PBEsol on HSE06 geometries gives N on O's site next to Sc on Hf's site in HfZrO4 [Pc] (polar orthorhombic phase, Hf and Zr in alternate (001) planes, charge +1, spin 1/2, on the O site with 2 Hf and 1 Zr at a mean 2.11 Å, about C1 symmetry, nucleus: Sc with 6 O at 2.00 to 2.27 Å and 1 N at 2.08 Å, part of the defect, 2.08 Å from the atom with the most spin) (remark: not checked against measurements) a nuclear quadrupole coupling constant of ⁴⁵Sc of 24.1 MHz.